Computed values

Crystal; System; Method; Remark; Gallium-71 quadrupolar coupling C_Q [MHz]; Quadrupolar asymmetry parameter ηQ
amorphous InGaZnO4; Ga atom (bonded to 4 O at 1.84 to 1.95 Å), defect-free, quenched sample 1; DFT-r2SCAN; "such values missed their lab check; a learned potential made the glass"; 18.9; 0.65